Simulation summary

PBEsol+DMFT run on L10 FeNi (P4/mmm), +2.4% uniaxial strain along [001] finished: largest paramagnetic-state d-shell local moment at long times = 2.073 Bohr magnetons, maximum instantaneous local moment of a d shell = 2.501 Bohr magnetons